Calculated properties

According to ωB97M-V//ωB97X-D3(BJ), gaseous MnCpBr has a 2S + 1 of the lowest-energy spin state of 6. According to HISS, a regular O atom (as a self-trapping site) near the interface of amorphous Al2O3 on amorphous InGaZn4O7 (3.0 Å into the amorphous Al2O3 from interface 1, at a site bonded to 2 Al) (remark: one site in one model; the glass itself may hold the carrier; the same calculation in HSE06 missed its lab check) has a (+1/0) charge transition level above the VBM of amorphous InGaZn$_{4}$O$_{7}$ of 0.46 eV. According to r2SCAN-D4/SMD//B3LYP-D4 with no outer waters, the aqueous conversion of [Ca(C4H4O6)(OH)(H2O)4]⁻ (distorted octahedral, singlet, ligand bound by 1 carboxyl O, protonated at alcohol O ×2) to [Ca(C4H3O6)(H2O)5]⁻ (pentagonal bipyramidal, singlet, ligand bound by 1 alcohol O and 1 carboxyl O, protonated at alcohol O) (balanced by liquid water; ligand, in any protonation state: L-tartrate) (remark: not checked against measurements) has a standard Gibbs energy change (ΔG°, 25 °C) of 4.9 kJ/mol. At the optB88-vdW//rev-vdW-DF2 level, Mo(PhMe)2 adsorbed on Mo(110) precovered with 9.1 H per nm² (1.75 nm² cell) (remark: the same calculation in rev-vdW-DF2 missed its lab check on clean surfaces) shows a binding energy to the surface (negative if bound) of -1.63 eV and an adsorption energy penalty vs. the clean surface (positive = weaker binding) of 0.31 eV. At the optB88-vdW//rev-vdW-DF2 level, HI adsorbed on Al-terminated Al3Ti(110) precovered with 6.4 I per nm² (1.4 nm² cell) (remark: the same calculation in rev-vdW-DF2 missed its lab check on clean surfaces; the layer has a lower arrangement that the search missed) shows a binding energy to the surface (negative if bound) of -0.33 eV. At the rev-vdW-DF2//r2SCAN+rVV10 level, the reaction La* + CH3COOH(g) → La(CH3COO)* + H* (on O) at a top La atom (originally bonded to 6 O) on clean (0001) face of hexagonal-phase La$_{2}$O$_{3}$ (1.20 nm^2 surface supercell) (remark: not checked against measurements) shows a reaction energy of the ligand's uptake of -1.67 eV. According to optB88-vdW//rev-vdW-DF2, surface Al(C$_{2}$H$_{5}$)$_{3}$ splitting into Al(C$_{2}$H$_{5}$)$_{2}$ and C$_{2}$H$_{5}$, all adsorbed, on Al/Ir-terminated IrAl(110) precovered with 9.8 F per nm² (cell cross-section 1.02 nm^2) (remark: the same calculation in rev-vdW-DF2 missed its lab check on clean surfaces' barriers; the surface itself rearranges; an adsorbed state may be short-lived; it may split as it lands; the layer has a lower arrangement that the search missed; the saddle has no imaginary mode on a rigid slab; the search may have missed a lower arrangement of the layer; may include a further rebuilding of the surface) has an E$_{TS}$ − E$_{IS}$, with the adsorbed reactant as initial state of 0.01 eV. According to r2SCAN meta-GGA, BAs (boron monoarsenide) (No. 216) (pure shear stress on the (111) plane in the [1$\bar{1}$0] direction) has a length of the most stretched B–As bond at 0% shear strain of 2.072 Å, a length of the most stretched B–As bond at 1.4% shear strain of 2.073 Å, a length of the most stretched B–As bond at 3.5% shear strain of 2.074 Å, a length of the most stretched B–As bond at 7% shear strain of 2.079 Å, a length of the most stretched B–As bond at 10.5% shear strain of 2.087 Å and a length of the most stretched B–As bond at 14% shear strain of 2.099 Å.